| compound | space group | case | theory | result |
|---|---|---|---|---|
| Al4GeS7 | No. 31 | - | DFT (r2SCAN) | specific heat capacity at constant volume cV (T = 298 K) 0.629 J/g·K |
| K2Bi8Se13 | No. 12 | 300 K | r2SCAN+rVV10 | median MFP of heat-carrying phonons 25 nm; median speed of heat-carrying phonons 1.4 km s⁻¹; median phonon lifetime (heat-carrying modes) 16 ps |
| CeBiOS2 | No. 129 | - | r2SCAN+rVV10 | Ce–O nearest-neighbor distance 2.35 Å; Bi–S nearest-neighbor distance 2.55 Å |
| InNbO3 | No. 148 | - | HSE06 + SOC | intrinsic conductivity per unit relaxation time (σ/τ) at T = 900 K 0.0010 ×10¹⁸ per Ω m s |
| Ba2Lu2O5 | No. 46 | - | DFT (r2SCAN) | band center of the strongest IR absorption 268 1/cm; intensity of the strongest IR band 1195 km/mol; infrared intensity sum 6406 km/mol; wavenumber of the highest-lying longitudinal polar phonon 657 1/cm |
| V2O5 (divanadium pentoxide) | No. 12 | 600 K | r2SCAN+rVV10 | lattice heat conductivity 3.7 W m⁻¹ K⁻¹; monoisotopic lattice thermal conductivity 3.7 W m⁻¹ K⁻¹; κL at 100 nm grain size 3.2 W m⁻¹ K⁻¹; lattice contribution to the thermal diffusivity 1.2 mm²/s; volumetric heat capacity at constant volume 3.00 MJ/(m³ K); anharmonic phonon line width in % of frequency (heat-capacity-weighted average) 5.9 |
| Ta2NbO7F | No. 65 | electrons | HSE06 + SOC | Seebeck coefficient at 900 K and a carrier concentration of 1e+18 cm⁻³ -648 μV/K; Seebeck coefficient at 900 K and a carrier concentration of 1e+19 cm⁻³ -450 μV/K; Seebeck coefficient at 900 K and a carrier concentration of 1e+20 cm⁻³ -259 μV/K; Seebeck coefficient at 900 K and a carrier concentration of 1e+21 cm⁻³ -88 μV/K |
| BaYCuS3 | No. 63 | - | r2SCAN + SOC | thermopower S (undoped, a direction, 900 K) -452 μV/K; intrinsic Seebeck coefficient along the b axis at 900 K -559 μV/K; undoped thermopower at 900 K with ∇T along c -315 μV/K |